Computed values

Formula, Symmetry, Case, Method, Remark, Result
HfZrO4, Pc, "La on Hf's site next to Ti on Hf's site, polar orthorhombic phase, Hf and Zr in alternate (001) planes, charge -1, atom: O with 1 Hf at 2.05 Å, 2 Zr at 2.08 to 2.15 Å and 1 Ti at 2.58 Å, 2.6 Å from the defect", r2SCAN ΔSCF, such values missed their lab check, "oxygen 1s core-electron binding energy minus its value at the same site in the defect-free lattice -0.58 eV; O 1s core-level shift with respect to the site-averaged pristine bulk value -0.36 eV; initial-state component of the oxygen 1s XPS chemical shift, referenced to the same crystallographic site in the defect-free host -0.52 eV; core-hole screening component of the oxygen 1s XPS chemical shift vs. the same crystallographic site in the defect-free crystal -0.06 eV"
gaseous SiMe2F, -, name: fluorodimethylsilicon, binary-encounter-Bethe (BEB) theory on G0W0 levels//ωB97X-D3(BJ), not checked against measurements, energy of the electron-impact ionisation cross-section maximum 76 eV
gas-phase silyl group transfer between InF3 and Si2Cl6 producing In(SiCl3)F2 and SiCl3F, -, -, PW6B95-D3(BJ)//ωB97X-D3(BJ), not checked against measurements, enthalpy change from reactants to products at 298 K -145.6 kJ/mol
hexagonal GaN, -, "substitutional B impurity at the Ga site complexed with a substitutional Zn impurity at the Ga site, charge 0, spin 1/2, about C1 symmetry, nucleus: Ga with 4 N at 1.89 to 1.95 Å, 1.94 Å from the atom with the most spin", DD-PBE0 on HSE06 geometries, -, ⁶⁹Ga nuclear quadrupole coupling eQV_zz/h -19.1 MHz; atomic spin population (Voronoi partitioning) -0.004 electrons